Calculated properties

When Ti2MoPt (space group P4/mmm) is calculated with optB88-vdW, the mean density of states in a window of roughly ±0.2 eV centred on EF is 0.690 states/eV per atom, the G_Hill is 42.25 GPa, the polycrystalline Young's modulus (Hill) is 117.9 GPa, the elastic stiffness constant C13 is 127.1 GPa, the elastic stiffness constant C33 is 313.4 GPa and the elastic stiffness constant C44 is 24.68 GPa.

We ran r2SCAN on InB4P2As3 (space group Imm2) and found that its mean density of states in a window of roughly ±0.2 eV centred on EF is 0.094 states/eV per atom.